First-principles data

According to ωB97M-V//r2SCAN+rVV10 with a CCSD(T) cluster correction, the etch step (*Si)2(*SiH)Si(OH) + HBr(g) → (*Si)2(*SiH)SiBr + H2O(g) (HBr replacing OH) on Si(100)-(2×1), with one OH and one H on each dimer, and every OH on the same side of the row (1.18 nm² cell) (remark: r2SCAN+rVV10 missed its lab check on barriers; a higher saddle may lie on the way; the saddle covers only a later part of the step) has a barrier height measured from the initial state of the reaction path of 0.49 eV, a transition-state energy relative to the separated reactants of 0.13 eV and an overall barrier height with desorption, max(Ej − Ei) for state j after state i of 0.49 eV.

According to r2SCAN+rVV10, polar orthorhombic (Pca21) Hf0.5Zr0.5O2 with Mg on 3.12% of the cation sites and compensating vacancies on 1.56% of the O sites (clamped to the polar phase's (111) plane at +2% biaxial strain, in its own lowest orientation, one quasi-random Zr16Hf15MgO63 cell) has an effective coordination number (ECN) of O of 3.4 and a d_mean(O), bond length of 2.144 angstrom.

According to RPBE//rev-vdW-DF2, the splitting of surface-bound CH3NH2 into surface-bound CH3NH and one hydrogen adatom on the silicon/titanium-terminated (131) face of C54 TiSi2 (a-axis shortest, c-axis longest) (remark: not checked against measurements) has a reaction energy for separately adsorbed reactants and products of 0.32 eV.

At the r²SCAN level, interstitial molecular H2 in amorphous In-Ga-Zn-O with In:Ga:Zn of 2:2:1 (mean over sites beside voids, Fermi level at the conduction band minimum, against H2 gas) (remark: a learned potential made the glass; not checked against measurements) shows a formation energy of intact H2 in charge state 0 of 0.09 eV.

At the r2SCAN+rVV10//rev-vdW-DF2 level, the reaction AlCl3(g) → 1/2 [AlCl3]2(g) (remark: this method missed its lab check, putting depositions too far uphill) shows a reaction energy (electronic) of -0.72 eV, a free energy of reaction, ΔGr, at 200 °C and a partial pressure of 1 bar for each gas of -0.30 eV, a free energy of reaction, ΔGr, at 300 °C and a partial pressure of 1 bar for each gas of -0.23 eV and a free energy of reaction, ΔGr, at 400 °C and a partial pressure of 1 bar for each gas of -0.15 eV.

At the r2SCAN-D4/SMD//B3LYP-D4 level, Si–N bond cleavage in the silicon nitride cluster model Si(NH2)2(OH)-NHSiH3 by F⁻ with NH4⁺ in aqueous solution (3 further explicit waters, etchant at 1 mol/L, its parts already together, associative path) (remark: this method missed its lab check; probably overstates the barrier, as another protonated group would leave first; ωB97M-V's Si-N barriers are far below those from measured etch rates) shows a Gibbs free energy of activation ΔG‡ at 25 °C for the greatest climb from the reactants or any previously reached minimum of 43.1 kJ/mol and a log10 of the per-bond transition state theory rate in s⁻¹ at 25 °C with 1 M preformed etchant complex of 5.2.

At the rev-vdW-DF2 level, SiH3 adsorbed on the clean Co(0001) surface (coverage 1.19 per nm², intact) (remark: the same calculation in r2SCAN+rVV10 missed its lab check) shows an energy of adsorption, negative when adsorption is favorable of -3.31 eV.

At the HSE06 on r2SCAN geometries level, an O atom (bonded to 3 Ga; 2.88 Å from the defect) at interstitial H (charge -1; as H on metal; nearest metals Zn at 1.7 Å, Zn at 1.7 Å, Ga at 2.8 Å, Ga at 3.0 Å and Ga at 3.4 Å) in amorphous phase of In-Ga-Zn-O with 1:3:2 cation stoichiometry (remark: such values missed their lab check; a learned potential made the glass; usually not the lowest form at this charge) shows an oxygen-17 quadrupolar coupling C_Q of 6.44 MHz.

At the r²SCAN level, Nb on Hf's site in HfO2 in Pca21 shows a dNN(Nb–O) at q = -5 of 2.11 angstrom and a Nb displacement from the ideal lattice site, charge state -5 of 0.62 angstrom.

According to optB88-vdW on rev-vdW-DF2 geometries, an ordered monolayer of the carboxylic acid C7H6O2 (R-COOH → RCOO* + ½ H2, R = phenyl) on bare Cu(100) (5.26 molecules per nm², 2 per cell) (remark: not checked against measurements) has a grafting energy per molecule from the vapour onto the ungrafted surface (favourable when negative) of -1.49 eV.

At the r²SCAN level, F_O in the TiN(001)/a-SiO2/TiN(001) stack with 1.7 excess O per nm² (9.0 Å from the electrode's outer plane at interface 1, in the amorphous SiO2, at a site bonded to 2 Si, 8.6×10¹³ per cm²) (remark: one site in one model; the defect moves or rebonds away from this site) shows a defect charge state in electronic equilibrium with the electrode of 0.00 e, a Bader electron transfer from the defect to the electrode of 0.00, a fluorine Bader charge of -0.88 e and a distance from the F atom to its nearest bonded neighbour, Si of 1.57 angstrom.

At the rev-vdW-DF2 level, the reaction SiCl2I2* → SiCl2I* + I* on Si-terminated TiSi(210) (axes b < c < a) (remark: not checked against measurements; an adsorbate has partly split) shows a reaction energy for separately adsorbed reactants and products of -0.82 eV.

According to PBEsol on r2SCAN+rVV10 geometries, a polar o-phase (Pca21) Hf0.5Zr0.5O2 (111) film with 5 layers of metal ions and vacuum on both sides (polar axis c, Hf and Zr in alternate planes, 1×2 cell, with 3 × (OH⁻ added on the positive face and H⁺ added on the negative face) per 91 Å² cell) (remark: not checked against measurements; includes the effect of the field from its faces' net charge) has a slab energy in excess of the bulk crystal and free H2O at 0 K, divided by the total area of both surfaces of 0.874 J/m², an energy with respect to the bulk monoclinic (P21/c) phase and isolated H2O at 0 K of 302.7 meV per cation and a H2O uptake energy of the bare film, normalised to the number of charge pairs placed on its faces (negative if favourable) of -1.800 eV.

According to PBEsol on r2SCAN geometries, vacancy-assisted silicon migration in RuAl (ruthenium aluminide) in Pm-3m, cubic (on Al's site, paired with a vacancy of Al) (remark: the same calculation in r2SCAN missed its lab check; a structure wasn't relaxed in its final electronic state; an upper bound; the vacancy wasn't relaxed in its final electronic state) has an activation energy of diffusion at a fixed vacancy concentration of 3.14 eV.

According to PBE0-D3(BJ)//ωB97X-D3(BJ), the electron-induced cleavage of a free CF3OCHF2 molecule into neutral CF3O, the CHF2⁺ fragment ion and 2 outgoing electrons (parent molecule: difluoromethyl trifluoromethyl ether) has a thermodynamic energy threshold E_thr at 0 K of 13.08 eV.

According to optB88-vdW//rev-vdW-DF2, monoclinic zirconium dioxide in P2_1/c, monoclinic (remark: not checked against measurements) has an enthalpy of formation at 298 K from solid Zr and O2 gas at 1 bar (harmonic approximation) of -3.715 eV per atom.